First-principles data

r2SCAN predicts that BeNaSb (P6$_3$/mmc) has a rms displacement at 298 K (Na, c) of 0.145 Å, a rms displacement at 298 K (Na, perpendicular to c) of 0.159 Å, a rms displacement at 298 K (Be, c) of 0.143 Å, a rms displacement at 298 K (Be, perpendicular to c) of 0.096 Å, a rms displacement at 298 K (Sb, c) of 0.138 Å and a rms displacement at 298 K (Sb, perpendicular to c) of 0.083 Å. r2SCAN + SOC predicts that hole-type charge carriers in AuLaBaTe$_3$ (Cmcm) (remark: The undoped crystal's own electrons and holes change the coefficient by 10 μV/K or more up to 10¹⁸ per cm³ at 900 K, and the second set's often at heavier doping and lower temperature too. Those values hang on the gap, and on giving electrons and holes the same relaxation time. r2SCAN usually makes a gap too narrow. HSE06 gives these bands a gap of 1.17 eV) has a highest power factor over relaxation time (300 K) of 4.0 ×10¹⁰ W/(m K² s), a highest power factor over relaxation time (600 K) of 12 ×10¹⁰ W/(m K² s) and a highest power factor over relaxation time (900 K) of 20 ×10¹⁰ W/(m K² s). r2SCAN + SOC predicts that hole-type charge carriers in ZrSiSe (P4/nmm) (remark: The undoped crystal's own electrons and holes change the coefficient by 10 μV/K or more up to 10²⁰ per cm³ at 300 K, up to 10²⁰ at 600 K and up to 10²¹ at 900 K, and the second set's often at heavier doping and lower temperature too. Those values hang on the overlap, and on giving electrons and holes the same relaxation time. r2SCAN can close a real gap. HSE06 gives these bands no gap) has a highest power factor over relaxation time (300 K) of 35 ×10¹⁰ W/(m K² s), a highest power factor over relaxation time (600 K) of 72 ×10¹⁰ W/(m K² s) and a highest power factor over relaxation time (900 K) of 82 ×10¹⁰ W/(m K² s). r2SCAN + SOC gives hole-type charge carriers in CdCu$_2$GeSe$_3$S (Cm) (remark: The undoped crystal's own electrons and holes change the coefficient by 10 μV/K or more up to 10¹⁹ per cm³ at 600 K and up to 10²⁰ at 900 K, and the second set's often at heavier doping and lower temperature too. Those values, of which some even have their sign reversed, hang on the gap, and on giving electrons and holes the same relaxation time. r2SCAN usually makes a gap too narrow. HSE06 gives these bands a gap of 0.97 eV) a Seebeck coefficient at 300 K (doping 1e+18 per cm³) of 524 μV/K, a Seebeck coefficient at 300 K (doping 1e+19 per cm³) of 336 μV/K, a Seebeck coefficient at 300 K (doping 1e+20 per cm³) of 178 μV/K and a Seebeck coefficient at 300 K (doping 1e+21 per cm³) of 66 μV/K.